We ran rSCAN on RhNi<sub>7</sub> (space group Fm-3m) and found that its magnetic moment per atom is 0.75 μB/atom.